O/Ni(111) system after a total O₂ exposure of 30 L at T = 400 K by the mean of r2SCAN and BEEF-vdW (remark: a bulk oxide is more stable) -> differential O adsorption energy at the final coverage -1.17 eV, average oxygen chemisorption energy -2.02 eV
oxygen on a monolayer of Rh on Ir(111), after 30 L of O2 at 200 K by kinetic Monte Carlo on r2SCAN (VASP) -> coverage of adsorbed oxygen 0.44 ML
oxygen on a monolayer of Al on Mo(110) by BEEF-vdW (VASP, free layers: 2, k points: 12, layers: 4) -> energy of adsorption of oxygen at 1/4 ML surface coverage -4.28 eV, vertical vibrational frequency of oxygen at a coverage of 1/4 monolayer 437 cm^-1
Ga_Si at the a-Ti₀.₅₀(Si,Ge)0.50/Si₀.₅Ge₀.₅ contact (sample 2, plane 2, site 2, neighbors: 1 Ti, 2 Ge, 2 Si) by HSE06 with spin–orbit coupling -> segregation energy ΔE_seg vs. bulk -1.10 eV, change in electron Schottky barrier height 0.132 eV
O/Mo(110) system after a total O₂ exposure of 10 L at T = 300 K by r2SCAN (VASP) -> differential O adsorption energy at the final coverage -4.44 eV, average oxygen chemisorption energy -4.30 eV
Σ5(310) Mo grain boundary with S at interstitial sites 1 and 2 by r²SCAN -> ΔE_seg per defect -2.45 eV, grain boundary excess volume 1.89 Å, specific resistance AR 2.292 fΩ m²
oxygen on -4%-strained Co_ML/Rh(111) by r2SCAN (our DFT code, free layers: 2, k points: 16, layers: 4) (remark: may be unconverged) -> work function change at 1/4 ML 0.48 eV
diffusion of aluminum via Si⁰–Si²⁺–O in Si(001)/SiO₂ interface model B (entry 34, d(Si–Si) = 2.34 Å, ∠Si–O–Si = 145°) by HSE06 (VASP, on relaxed structures, arrangements: 3) -> ΔE_f referenced to the same atom in the Si crystal 2.04 eV